WMoS<sub>2</sub>Se<sub>2</sub> (Pm)
functional: PBE+D3(BJ)
remark: doubtful
effective mass of electrons: 0.78 m₀

Ca<sub>4</sub>BiSbO (Cmcm)
functional: rSCAN
effective mass of electrons: 0.23 m₀

beta-GaSe
functional: GLLB-SC
effective mass of electrons: 0.14 m₀
experimental value: electron mass = 1.6 m_e (hexagonal, along c)

ordered Cd<sub>0.25</sub>Zn<sub>0.75</sub>O (Amm2)
functional: GGA-PBEsol
remark: doubtful: the gap is so narrow that the bands may be inverted
effective mass of electrons: 0.09 m₀

Bi<sub>3</sub>SbS<sub>3</sub>Te<sub>3</sub> (Pm)
functional: PBE+D3(BJ)
effective mass of electrons: 0.37 m₀

Cd<sub>3</sub>F<sub>2</sub>Br<sub>4</sub> (I4/mmm)
functional: GGA-PBEsol
effective mass of electrons: 0.26 m₀

InGa<sub>2</sub>PAs<sub>2</sub> (I-4m2)
functional: GGA-PBE
effective mass of electrons: 0.03 m₀

alpha-PtO2 (P-3m1), sheet, 4 layers
functional: DFT-LDA
effective mass of electrons: 0.90 m₀